amorphous SiO2 with 4.1 OH groups/nm², C atom (in C3H9Si; bonded to 3 H and Si; one of 3 alike) of the adsorbed product of the step O-H* + SiMe3Cl → O-SiMe3* + HCl, adsorbate coverage of 0.69 per nm² | HSE06 ΔSCF on r2SCAN+rVV10 geometries (remark: its lab check passed, but had no case like this; one small patch, and a learned potential made the glass; the surface is metastable, as it has a lower form; the product may have lower forms) | C 1s core-level binding energy (CLBE, from the surface's pre-adsorption vacuum level, aligned to one measured peak): 289.79 eV
pristine ruthenium (0001) substrate, C atom (bonded to 3 H and Si; one of 3 alike) of intact adsorbed SiMe3(OH), adsorbate coverage of 0.99 per nm² | RPBE ΔSCF on r2SCAN+rVV10 geometries (remark: its lab check passed, but had no case like this) | C 1s binding energy (referenced to the Fermi level, calibrated to one measured line): 284.05 eV
bare, unpassivated (001) surface of the C54 polymorph of TiSi2, C atom (in C4F3; bonded to 2 C, and to Si and Ti of the surface) of reacted hexafluorobutadiene (split into C4F3 (on Si and Ti) and 3 × F (on Ti)), adsorbate coverage of 0.64 per nm² | r2SCAN ΔSCF on r2SCAN+rVV10 geometries (remark: its lab check passed, but had no case like this; the thin slab distorts; the surface is metastable, as it has a lower form; other products may be lower) | C 1s binding energy (referenced to the Fermi level, calibrated to one measured line): 283.59 eV
p(2×2) asymmetric-dimer reconstruction of clean Si(100), C atom (in C6H16NSi; bonded to H, 2 C and N; one of 2 alike) of reacted SiH3(NiPr2) (split into C6H16NSi (on Si) and H (on Si)), adsorbate coverage of 0.85 per nm² | PBEsol ΔSCF on r2SCAN+rVV10 geometries (remark: its lab check passed, but had no case like this; other products may be lower) | C 1s core-level binding energy (CLBE, from the surface's pre-adsorption vacuum level, aligned to one measured peak): 291.28 eV
bare, unpassivated amorphous InGaZnO4, C atom (bonded to 2 O and C) of intact adsorbed acetic acid, adsorbate coverage of 0.86 per nm² | PBEsol ΔSCF on r2SCAN+rVV10 geometries (remark: its lab check passed, but had no case like this; one small patch, and a learned potential made the glass; at best metastable, as a reacted form is lower; less sure, as electrons probably drifted into a level that the hole pulls down) | C 1s core-level binding energy (CLBE, from the surface's pre-adsorption vacuum level, aligned to one measured peak): 294.47 eV
pristine (0001) facet of α-phase Al2O3, C atom (in C2H7OSi; bonded to 3 H and Si; one of 2 alike) of reacted SiMe3(OH) (split into C2H7OSi (on Al and O) and CH3 (on Al)), adsorbate coverage of 0.73 per nm² | r2SCAN ΔSCF on r2SCAN+rVV10 geometries (remark: its lab check passed, but had no case like this; other products may be lower) | C 1s core-level binding energy (CLBE, from the surface's pre-adsorption vacuum level, aligned to one measured peak): 289.49 eV
pristine molybdenum (110) substrate, C atom (in C6H5S; bonded to H and 2 C, and to 2 Mo of the surface) of reacted PhSH (split into C6H5S (on Mo) and H (on Mo)), adsorbate coverage of 0.89 per nm² | RPBE ΔSCF on r2SCAN+rVV10 geometries (remark: its lab check passed, but had no case like this; other products may be lower) | C 1s binding energy (referenced to the Fermi level, calibrated to one measured line): 284.54 eV
hydroxylated monoclinic HfO2(-111), with 2.3 terminal OH and 2.3 bridging OH per nm², C atom (bonded to 3 H and Si; one of 3 alike) of intact adsorbed SiMe3(NMe2), coverage 0.76 per nm² | HSE06 ΔSCF on r2SCAN+rVV10 geometries (remark: its lab check passed, but had no case like this) | C 1s core-level binding energy (CLBE, from the surface's pre-adsorption vacuum level, aligned to one measured peak): 289.58 eV
Ir(111)-(2×2) with 0.25 ML of O in fcc sites, C atom (bonded to 3 H and O) of intact adsorbed SiMe3(OMe), adsorbate coverage of 0.98 per nm² | r2SCAN ΔSCF on r2SCAN+rVV10 geometries (remark: its lab check passed, but had no case like this; a bond of the surface opens) | C 1s binding energy (referenced to the Fermi level, calibrated to one measured line): 285.59 eV
hydroxyl-covered monoclinic ZrO2(-111) with a bridging OH density of 4.5 × 10¹⁴ cm⁻², C atom (in C5H6OZr; bonded to H, 2 C and Zr; one of 5 alike) of the adsorbed product of the step (O)2Zr(C5H5)(NMe2)* + H2O → (O)2Zr(C5H5)(OH)* + HNMe2 (earlier: ZrCp(NMe2)3 binds at O-H and loses NMe2 as HNMe2, then the grafted group loses NMe2 as HNMe2 to another O-H), adsorbate coverage of 0.75 per nm² | PBEsol ΔSCF on r2SCAN+rVV10 geometries (remark: its lab check passed, but had no case like this; the product may have lower forms) | C 1s core-level binding energy (CLBE, from the surface's pre-adsorption vacuum level, aligned to one measured peak): 289.32 eV